Calculated properties

Q: What does LAK on r2SCAN geometries give for InAs (F-43m) with C replacing 3.7% of the As atoms (6.6×10²⁰ cm⁻³) (neutral dopants in a periodic supercell, lattice constants fixed at the undoped r2SCAN+rVV10 values, without SOC) (remark: not checked against measurements)?
A: The band velocity relative to the undoped band's (corrected for the array's band folding, at the Fermi surface) is 0.97, the spectral weight kept by the unfolded band (at the Fermi surface) is 98 %, the share of the band on C (at the Fermi surface) is 2.3 % and the share of the band on the replaced atom before doping (at the Fermi surface) is 2.7 %.

Q: What does r2SCAN-D4//ωB97X-D3(BJ) give for the gas-phase dissociation Mo(NtBu)2Me2 → Mo(NtBu)2Me + CH3 (remark: not checked against measurements)?
A: The bond dissociation energy at 0 K is 2.83 eV.